Calculated properties

r²SCAN gives Co-B metallic glass (22 at.% B, balance Co) (remark: a learned potential made the glass) a gravimetric density of 8.320 g/cc, an average atomic coordination of 12.2, an average distance between bonded atoms of 2.394 Å and a formation energy relative to the pure elements of 0.0293 eV per atom.

r2SCAN with HSE06's shift gives amorphous indium silicon oxide (In₀.₉₃Si₀.₀₇O₁.₅₃₅) (remark: a learned potential made the glass) a refractive index at 633 nm of 2.099.

r2SCAN with HSE06's shift predicts that amorphous La31Hf30Zr24Si15 oxide (remark: a learned potential made the glass) has a calculated Tauc-plot optical bandgap of 5.44 eV and a refractive index at 633 nm of 2.015.

r²SCAN gives amorphous tantalum lanthanum oxide (Ta₀.₅₈La₀.₄₂O₂.₀₈) (remark: a learned potential made the glass) a low-frequency dielectric constant of 20.1.

r2SCAN with HSE06's shift predicts that amorphous tantalum niobium titanium gallium oxide (Ta₀.₃₃Nb₀.₃Ti₀.₂₅Ga₀.₁₂O₂.₂₅₅) (remark: a learned potential made the glass) has a calculated Tauc-plot optical bandgap of 4.26 eV and a refractive index at 633 nm of 2.116.

r2SCAN+rVV10 predicts that amorphous lanthanum hafnium oxide (La₀.₅₂Hf₀.₄₈O₁.₇₄) (remark: a learned potential made the glass) has a gravimetric density of 7.533 g/cc, an elastic modulus (E) of 96.6 GPa, a mean cationic coordination number ⟨CN⟩ of 6.44, an average distance between bonded atoms of 2.302 Å and a formation energy relative to the pure elements of -3.75 eV per atom.

r²SCAN gives TiY metallic glass (remark: a learned potential made the glass) a gravimetric density of 4.506 g/cc, an average atomic coordination of 11.9, an average distance between bonded atoms of 3.254 Å and a formation energy relative to the pure elements of 0.221 eV per atom.

r2SCAN with HSE06's shift gives amorphous Hf67Si33 oxide (remark: a learned potential made the glass) a calculated Tauc-plot optical bandgap of 5.76 eV and a refractive index at 633 nm of 1.886.

r2SCAN+rVV10 predicts that a-Ge-S-Te (35 at.% S and 15 at.% Te, balance Ge) (remark: a learned potential made the glass) has a gravimetric density of 4.333 g/cc, an elastic modulus (E) of 33.8 GPa, an average atomic coordination of 2.97, an average distance between bonded atoms of 2.479 Å and a formation energy relative to the pure elements of -0.100 eV per atom.

r2SCAN with HSE06's shift gives amorphous hafnium aluminum silicon yttrium oxide (Hf₀.₆₈Al₀.₁₇Si₀.₀₈Y₀.₀₇O₁.₈₈) (remark: a learned potential made the glass) a calculated Tauc-plot optical bandgap of 5.77 eV and a refractive index at 633 nm of 1.960.

r2SCAN with HSE06's shift predicts that amorphous boron sodium oxide (B₀.₇Na₀.₃O₁.₂) (remark: a learned potential made the glass) has a calculated Tauc-plot optical bandgap of 6.79 eV and a refractive index at 633 nm of 1.502.

r2SCAN with HSE06's shift gives a-Te-S-Ge (26 at.% S and 10 at.% Ge, balance Te) (remark: a learned potential made the glass; this method failed a lab check: Tauc gap, between like materials) a calculated Tauc-plot optical bandgap of 0.762 eV.

r2SCAN+rVV10 gives amorphous hafnium lutetium oxide (Hf₀.₆₈Lu₀.₃₂O₁.₈₄) (remark: a learned potential made the glass) a gravimetric density of 9.434 g/cc, an elastic modulus (E) of 133 GPa, a mean cationic coordination number ⟨CN⟩ of 6.29, an average distance between bonded atoms of 2.147 Å and a formation energy relative to the pure elements of -3.75 eV per atom.

r2SCAN+rVV10 predicts that a-IGZO (Zn:Ga:In = 62:22:16) (remark: a learned potential made the glass) has a gravimetric density of 5.742 g/cc, an elastic modulus (E) of 95.3 GPa, a mean cationic coordination number ⟨CN⟩ of 4.51, an average distance between bonded atoms of 2.002 Å and a formation energy relative to the pure elements of -1.70 eV per atom.

r2SCAN with HSE06's shift predicts that amorphous indium hafnium gallium oxide (In₀.₇₅Hf₀.₂Ga₀.₀₅O₁.₆) (remark: a learned potential made the glass) has a refractive index at 633 nm of 2.093.

r2SCAN with HSE06's shift gives a-SiYMgAlON (20.6 at.% Si, 8.3 at.% Y, 6.7 at.% Mg, 4 at.% Al, 48.3 at.% O and 12.1 at.% N) (remark: a learned potential made the glass) a calculated Tauc-plot optical bandgap of 5.25 eV and a refractive index at 633 nm of 1.773.

r2SCAN+rVV10 predicts that amorphous aluminum silicon hafnium zirconium oxide (Al₀.₆₅Si₀.₁₆Hf₀.₁Zr₀.₀₉O₁.₆₇₅) (remark: a learned potential made the glass) has a gravimetric density of 4.046 g/cc, an elastic modulus (E) of 141 GPa, a mean cationic coordination number ⟨CN⟩ of 4.83, an average distance between bonded atoms of 1.862 Å and a formation energy relative to the pure elements of -3.26 eV per atom.

r²SCAN gives amorphous Si73Sr27 oxide (remark: a learned potential made the glass) a low-frequency dielectric constant of 6.74.

r2SCAN+rVV10 gives amorphous silicon sodium zinc oxide (Si₀.₆₅Na₀.₃Zn₀.₀₅O₁.₅) (remark: a learned potential made the glass) a gravimetric density of 2.437 g/cc, an elastic modulus (E) of 52.5 GPa, a mean cationic coordination number ⟨CN⟩ of 4.24, an average distance between bonded atoms of 1.902 Å and a formation energy relative to the pure elements of -2.77 eV per atom.

r2SCAN+rVV10 gives melt-quenched amorphous Zr21.4Al10.9Hf2.8O64.9 (remark: a learned potential made the glass) a gravimetric density of 5.284 g/cc, an elastic modulus (E) of 146 GPa, a mean cationic coordination number ⟨CN⟩ of 5.99, an average distance between bonded atoms of 2.052 Å and a formation energy relative to the pure elements of -3.54 eV per atom.

r²SCAN predicts that a-Se-Ge-Sb (33 at.% Ge and 33 at.% Sb, balance Se) (remark: a learned potential made the glass) has a low-frequency dielectric constant of 24.8.

r²SCAN predicts that melt-quenched amorphous Si28.5La5.8O65.7 (remark: a learned potential made the glass) has an energy of formation (E_form) of -3.04 eV per atom.

r²SCAN gives amorphous zirconium germanium barium oxide (Zr₀.₄₇Ge₀.₃Ba₀.₂₃O₁.₇₇) (remark: a learned potential made the glass) a low-frequency dielectric constant of 15.3.

r²SCAN predicts that amorphous Ge21Si21Se31Te27 (remark: a learned potential made the glass) has a low-frequency dielectric constant of 11.6.